DFT results

r²SCAN+rVV10 gives Nb3Al2Mo4 (P-3m1) (-4.5% uniaxial strain along [1-100]) an electronic density of states near the Fermi level (within about 0.2 eV) of 0.570 states/eV per atom.
LDA predicts that Ca2Ni3Ga (R-3m) has an electronic density of states near the Fermi level (within about 0.2 eV) of 0.499 states/eV per atom.
HISS predicts that orthorhombic FePt$_{2}$Co (Pmmm, #47) (remark: doubtful: the cell isn't fully relaxed) has an electronic density of states near the Fermi level (within about 0.2 eV) of 0.220 states/eV per atom, a spin polarization around the Fermi energy of -23.52 % and a largest local magnetic moment (spin contribution) of 3.587 μ_B.
SCAN predicts that tetragonal Pd$_{5}$AuSb (P4/mmm, #123) has an electronic density of states near the Fermi level (within about 0.2 eV) of 0.506 states/eV per atom.
HSE06 predicts that orthorhombic Ru$_{2}$Ni$_{4}$CoCu (C222, #21) (in the unit cell of Ru$_{2}$Ir$_{4}$CoCu) has an electronic density of states near the Fermi level (within about 0.2 eV) of 0.373 states/eV per atom, a spin polarization around the Fermi energy of -35.31 % and a largest local magnetic moment (spin contribution) of 2.228 μ_B.
HSE06 gives tetragonal NbW$_{7}$ (P4/mmm, #123) (at p = 16 GPa) an electronic density of states near the Fermi level (within about 0.2 eV) of 0.318 states/eV per atom.
PBEsol gives monoclinic NiTa$_{2}$Ge$_{2}$ (C2/m, #12) an electronic density of states near the Fermi level (within about 0.2 eV) of 0.257 states/eV per atom.
r2SCAN gives Cu3Li (Pm-3m) an electronic density of states near the Fermi level (within about 0.2 eV) of 0.309 states/eV per atom.